Calculated properties

## MgHf3C (Pm-3m)
DFT (r2SCAN) results
DOS within ~0.2 eV of E_F: 0.407 states/eV per atom
unscreened plasma energy averaged over polarisation directions: 3.938 eV
direction-averaged resistivity scaling figure of merit (ρ_0λ): 16.52 10⁻¹⁶ Ω m²

## AgZrZnSn (Pmmm, No. 47)
DFT (LDA) results
DOS within ~0.2 eV of E_F: 0.349 states/eV per atom
average Fermi velocity: 6.341 10⁵ m/s

## Ru₂Al₃ (I4/mmm, No. 139), [100] axis strained uniaxially by -1%
DFT-PBEsol results
DOS within ~0.2 eV of E_F: 0.287 states/eV per atom
strain energy: 1.179 meV per atom
uniaxial stress (+ tensile, − compressive): -2.737 GPa

## TaWGeSi3 (P4mm), -1.6% biaxial strain in the (100) plane
AM05 results
DOS within ~0.2 eV of E_F: 0.233 states/eV per atom

## YNi₂B₂ (C2/c, No. 15)
OFR2 results
DOS within ~0.2 eV of E_F: 0.452 states/eV per atom

## HfMoS₃Te (P3m1, No. 156), under 0.5 GPa
rVV10 results
DOS within ~0.2 eV of E_F: 0.657 states/eV per atom

## Ba2IrO6 (Fm-3m)
DFT (r2SCAN) results
DOS within ~0.2 eV of E_F: 0.645 states/eV per atom

## B11 TiAg, sheared by +2.4% between the [100] and [001] axes
DFT (r2SCAN) results
DOS within ~0.2 eV of E_F: 0.407 states/eV per atom
average Fermi velocity: 4.381 10⁵ m/s
strain energy: 1.928 meV per atom
shear component of the stress tensor: 1.493 GPa

## Hf₂Ti₃Pt (R3̄m, No. 166)
MS-B86bl results
DOS within ~0.2 eV of E_F: 1.240 states/eV per atom

## AuAg₂Sn (I4̄m2, No. 119)
DFT (LDA) results
DOS within ~0.2 eV of E_F: 0.242 states/eV per atom
average Fermi velocity: 9.150 10⁵ m/s
unscreened plasma energy averaged over polarisation directions: 6.064 eV
ω_p (basal plane): 6.330 eV
Drude ħω_p (c-axis component): 5.495 eV
direction-averaged resistivity scaling figure of merit (ρ_0λ): 15.59 10⁻¹⁶ Ω m²

## Cu₂GeSTe₂ (Imm2, No. 44), +3% [001] uniaxial strain, lateral dimensions fixed
DFT-PBEsol results
DOS within ~0.2 eV of E_F: 0.279 states/eV per atom
strain energy: 4.663 meV per atom
uniaxial stress (+ tensile, − compressive): 2.116 GPa

## RuRh₃Al₄ (P4/mmm, No. 123), cell parameters taken from RuCo₃Al₄
DFT (r2SCAN) results
DOS within ~0.2 eV of E_F: 0.176 states/eV per atom

## Cu₄Sn (I4/m, No. 87), under biaxial strain of -0.8% in the (001) plane
optB88-vdW results
DOS within ~0.2 eV of E_F: 0.263 states/eV per atom
strain energy: 0.295 meV per atom
average in-plane stress (tensile positive): -0.758 GPa

## Mo₂Si₃C₅ (R3m, No. 160), [0001] axis strained uniaxially by -1.5%
vdW-DF3-opt1 results
DOS within ~0.2 eV of E_F: 0.338 states/eV per atom
strain energy: 3.433 meV per atom
uniaxial stress (+ tensile, − compressive): -6.279 GPa

## HfZrW₂Ge₂ (I4mm, No. 107), cell parameters taken from HfZrV₂Ge₂
MS0 results
DOS within ~0.2 eV of E_F: 0.413 states/eV per atom

## Hf₂CoP (Amm2, No. 38)
SCAN+rVV10 results
DOS within ~0.2 eV of E_F: 0.908 states/eV per atom
average Fermi velocity: 2.655 10⁵ m/s